wet-etch step in which aqueous OH⁻ breaks the Si-H bond of SiGe (modeled as the cluster SiH(GeH3)(OH)-H), associative attack at 1 molar etchant, with 3 more water molecules included explicitly
functional: ωB97M-V/SMD//B3LYP-D4
remark: this method missed its lab check
electronic energy of the post-reaction complex with respect to the separated reactants: -133.0 kJ/mol

the aqueous cleavage of the Si-Si bond of Si(SiH3)(OH)2-SiH3 (a cluster model of silicon) by F⁻, 1 further explicit water, etchant at 1 mol/L, associative path
functional: ωB97M-V/SMD//B3LYP-D4
remark: this method missed its lab check; with so few waters the separated reactants lie too high, so the etchant seems too reactive
electronic energy of the post-reaction complex with respect to the separated reactants: -153.6 kJ/mol

aqueous reaction Si(NH2)(OH)2-NHSiH3 + H2PO4⁻ (Si–N scission, SiN_x cluster model), associative attack at 1 molar etchant, with 3 more water molecules included explicitly
functional: ωB97M-V/SMD//B3LYP-D4
remark: this method missed its lab check
electronic energy of the post-reaction complex with respect to the separated reactants: -87.3 kJ/mol